Calculated properties

* Hf3TaSSe7 [Cm, no. 8], two-dimensional structure, 1 layer thick: PBE+D3(BJ) density of states within about 0.2 eV of the Fermi level 0.327 states/eV per atom